First-principles data

orthorhombic CuGaHfSe3 [#63]
functional: r2SCAN
average Bader volume of Ga: 21.4 Å^3
average Bader volume of Cu: 13.2 Å^3
average Bader volume of Hf: 13.3 Å^3
average Bader volume of Se: 27.9 Å^3

monoclinic F5Ta [#9]
functional: r2SCAN+rVV10
effective mass of holes normal to the (100) plane: 18 m₀
hole eff. mass (b direction): 19 m₀
hole effective mass along c: 31 m₀

Y3Sc7Ir4 [C2/m]
functional: r2SCAN
orbital-resolved DOS at E_F for Y 4d (eV⁻¹ per Y atom): 1.35
orbital-resolved DOS at E_F for Sc 3d (eV⁻¹ per Sc atom): 1.15
orbital-resolved DOS at E_F for Ir 5d (eV⁻¹ per Ir atom): 0.20

orthorhombic Co2Ga2Sr [#70]
functional: r2SCAN
cobalt 3d occupation number per atom: 7.9
normalized first moment of the occupied Co 3d projected density of states about E_F: -1.75 eV
gallium 4s occupation number per atom: 1.4
normalized first moment of the occupied Ga 4s projected density of states about E_F: -6.46 eV
gallium 4p occupation number per atom: 2.5
normalized first moment of the occupied Ga 4p projected density of states about E_F: -2.37 eV

tetragonal Se3SnTl4 [#140]
functional: r2SCAN+rVV10
CIELAB lightness L*: 76
CIELAB a* (+ red, − green): 0.00
CIELAB b*: -4
metric chroma C*_ab: 4

orthorhombic Nb2SbTi [#40]
functional: r2SCAN
400–700 nm absorption cross section per volume of a sphere in water in the small-particle limit: 12 μm²/μm³
700–1350 nm absorption cross section per volume of a sphere in water in the small-particle limit: 4.1 μm²/μm³

tetragonal GePd9Zr2 [#123]
functional: r2SCAN
orbital-resolved DOS at E_F for Zr 4d (eV⁻¹ per Zr atom): 0.23
orbital-resolved DOS at E_F for Pd 4d (eV⁻¹ per Pd atom): 0.082
orbital-resolved DOS at E_F for Ge 4s (eV⁻¹ per Ge atom): 0.019
orbital-resolved DOS at E_F for Ge 4p (eV⁻¹ per Ge atom): 0.55

Al2SbO6 [P42/mnm]
functional: r2SCAN
magnetic moment per atom: 0.10 μ_B/atom

orthorhombic Nb2PdSn [#71]
functional: r2SCAN
wavelength at the reflectance minimum: 560 nm
minimum reflectance of the dip: 53 %

orthorhombic Ba3OP2 [#55]
functional: r2SCAN+rVV10 shifted to the HSE06 gap
computed absorption onset relative to the band gap: 0.57 eV
optical absorption edge at 10 μm⁻¹ (direct transitions only): 1.94 eV
α at 589 nm (direct transitions only): 12 per μm
ideal solar cell efficiency for a 0.5 μm thick absorber with direct absorption only: 23.8 %

tetragonal YZn11 [#141]
functional: r2SCAN
reflectivity (450 nm): 72 %
reflectivity (550 nm): 69 %
reflectivity (633 nm): 66 %
reflectivity (650 nm): 65 %

monoclinic CCrNa3O7Si [#11]
functional: r2SCAN+U
V_zz(Cr): -2.66 ×10²¹ V/m²
quadrupole asymmetry parameter for chromium: 0.85
absolute value of the nuclear quadrupole coupling constant of chromium: 9.66 MHz
Cr NQR frequency ν_NQR (highest line): 5.38 MHz
V_zz(Si): 0.35 ×10²¹ V/m²
quadrupole asymmetry parameter for silicon: 0.86